Calculated properties

BaAl2S2Se2 (space group Cccm) | DFT (PBEsol) (remark: doubtful) | electron band mass 0.63 m₀
Nb4Co3Ir (space group I4/mmm), -4.5% uniaxial strain along [110], other dimensions held | DFT (r2SCAN) | density of states within about 0.2 eV of the Fermi energy 0.874 states/eV per atom | total energy per atom referenced to zero strain 26.39 meV per atom | σ_uniaxial (tensile > 0) -13.37 GPa
NiZrO3 (space group R-3) | M06-SX | maximum local spin moment 1.766 μB
Sr2Ni2Ru2Si3Ge (space group C2), +0.75% biaxial strain in the (001) plane | DFT (PBEsol) | cell volume per atom 17.3 A^3/atom
Hg2SeS (space group C2/m), on the lattice of Pb2SeS | DFT (PBEsol) (remark: without LO-TO splitting) | highest-frequency Γ mode without LO–TO splitting 328 cm^-1
Mg3HgS2Se2 (space group R3m), on the lattice of Cd3HgS2Se2 | DFT (PBEsol) (remark: without LO-TO splitting) | highest-frequency Γ mode without LO–TO splitting 337 cm^-1
ScIn2N3 (space group P-3m1) | PET-OMat-S+D3(BJ) (machine-learned potential) | elastic constant C44 90.60 GPa | Poisson's ratio (Voigt–Reuss–Hill average) 0.260 | longitudinal sound speed in the polycrystalline material 6.681 km s⁻¹ | aggregate shear-wave velocity V_S 3.807 km s⁻¹ | θ_D from the mean sound velocity 547.0 K
CoPt7 (space group I4/mmm) | hybrid DFT (HSE06) | magnetic moment per atom 0.59 Bohr magnetons per atom
RbMg4As3 (space group P4/mmm) | r2SCAN+D4 | electron band mass 0.38 m₀
SnGe4C (space group P3m1) | DFT (r2SCAN) | density of states within about 0.2 eV of the Fermi energy 0.146 states/eV per atom
ZrNbGe2Sb2 (space group P4mm) | BEEF-vdW | formation energy from the elements -0.42 eV/atom
BaLaAgS3 (space group Cmcm), +3% uniaxial strain along [001], other dimensions held | DD-RSH-CAM | theoretical E_gap 3.22 eV
Fe2Co3Ge (space group P-3m1), -1% uniaxial strain along [0001] | MACE-MPA-0 (machine-learned potential) | softest optical mode frequency at q = 0 (negative if unstable) 141.9 cm^-1
D03-ordered triiron aluminide, +3.6% biaxial strain in the (111) plane, other dimensions held | hybrid DFT (HSE06) | magnetic moment per atom 2.11 Bohr magnetons per atom; vs lab value: unstrained Fe3Al (Fm-3m): saturation moment per atom = 1.3 μB
strontium hexafluorozirconate (space group Fm-3m) | SevenNet-l3i5 (machine-learned potential) | compression modulus 48 GPa
LaNiIn3 (space group I-4m2) | AM05 (remark: doubtful: it includes the strain energy of another functional's geometry) | formation energy from the elements -0.24 eV/atom
Si2GeSSe5 (space group P3m1) | r2SCAN-L (remark: doubtful: it includes the strain energy of another functional's geometry) | formation energy from the elements -0.27 eV/atom
Ba2Lu2O5 (space group P4/mmm), at 4 GPa | hybrid DFT (HSE06) | theoretical E_gap 3.51 eV
NaHS (space group I4/m) | DFT (PBEsol) | static dielectric constant ε_0 10.4
Ti2RhAl5 (space group Cmmm) | PET-MAD-S 1.6 (machine-learned potential) | formation energy from the elements -0.59 eV/atom
TaNb3Ti2C3 (space group P3m1) | DFT (PBEsol) | softest optical mode frequency at q = 0 (negative if unstable) -63.70 cm^-1
Al2B3P4Sb (space group R3m) | SOGGA | cell volume per atom 16.1 A^3/atom
Rb3KS2 (space group P-4m2) | hybrid DFT (HSE06) | electron band mass 0.36 m₀
Sn4Pb (space group I4/m) | PBEsol+D3(BJ) | formation energy from the elements -0.09 eV/atom